Calculated properties

HSE gives the bismuth indium telluride BiInTe (Pnma) (wavelength: 589) a refractive index n at 589 nm from the HSE06 band structure of 4.63 and a birefringence at 589 nm from the HSE06 band structure of 0.893.
DD-r2SCANH with spin-orbit coupling gives the thorium tantalum oxide ThTa2O7 (C2/m) a DD-r2SCANH minimum direct gap minus fundamental gap of 0.00 eV.
r²SCAN predicts that the neutral nitrogen vacancy (VN) in beryllium thorium nitride BeThN (Cmcm) has a change in total supercell magnetisation on introducing a vacancy of 0.00 μB.
r2SCAN+rVV10 gives Ca6Zn2O (P21/c) a ΔE_f of -0.77 eV per atom.